* Heusler ZrCo2Sn: LDA (remark: doubtful: the smearing may have much effect on the result) net magnetic moment 0.40 μB/atom; vs observed: saturation moment per atom 0.378 μB (at 4.2 or 5 K)